According to PBEsol, tetragonal Ba1 Pb1 Te2 [P4/mmm, #123] (remark: without LO-TO splitting) has a highest-frequency Γ mode without LO–TO splitting of 129 1/cm.
At the rigid-ion Morse (force field) level, MgAl2SnO6 [P-3m1] (remark: doubtful: it relaxed to a cell whose proportions differ from the given one's by over 8%; without LO-TO splitting) shows a highest-frequency Γ mode without LO–TO splitting of 935 1/cm.
At the PET-OMat-S (machine-learned potential) level, rhombohedral Au1 Ni1 Pt2 Sc4 [R-3m, #166] (remark: without LO-TO splitting) shows a highest-frequency Γ mode without LO–TO splitting of 250 1/cm.
According to SevenNet-0 (machine-learned potential), orthorhombic Al1 Co2 Nb1 Ru4 [Pmm2, #25] (remark: doubtful: it relaxed to a cell whose proportions differ from the given one's by over 8%; without LO-TO splitting) has a highest-frequency Γ mode without LO–TO splitting of 297 1/cm.
At the PET-OMat-S (machine-learned potential) level, tetragonal Hg3 Se2 Sn1 Te2 [P4mm, #99] (remark: doubtful: it relaxed to a cell whose proportions differ from the given one's by over 8%; without LO-TO splitting) shows a highest-frequency Γ mode without LO–TO splitting of 163 1/cm.
According to PET-OMat-S (machine-learned potential), VFe5 [Cmmm] (remark: without LO-TO splitting) has a highest-frequency Γ mode without LO–TO splitting of 307 1/cm.
According to PBEsol, cubic Mg1 Po1 [F-43m, #216] (remark: without LO-TO splitting) has a highest-frequency Γ mode without LO–TO splitting of 220 1/cm.
According to PBEsol, BaZnCd6 [P4/mmm] (remark: without LO-TO splitting) has a highest-frequency Γ mode without LO–TO splitting of 160 1/cm.
At the PBEsol level, trigonal Cd5 Mg1 S4 Te2 [P3m1, #156] (remark: without LO-TO splitting) shows a highest-frequency Γ mode without LO–TO splitting of 367 1/cm.
According to PBEsol, Mg2BeCd3S6 [P3m1] (remark: without LO-TO splitting) has a highest-frequency Γ mode without LO–TO splitting of 600 1/cm.
According to PBEsol, C15 ScNi<sub>2</sub> (at a pressure of 5 GPa) (remark: without LO-TO splitting) has a highest-frequency Γ mode without LO–TO splitting of 362 1/cm.
At the PBEsol level, Ca2HgO3 [P-3m1] (remark: without LO-TO splitting) shows a highest-frequency Γ mode without LO–TO splitting of 459 1/cm.